According to r2SCAN+rVV10, Ba2 Cr1 N3 Sr1 (P2_1/m, #11) has an ωp,max/ωp,mid of 4.0.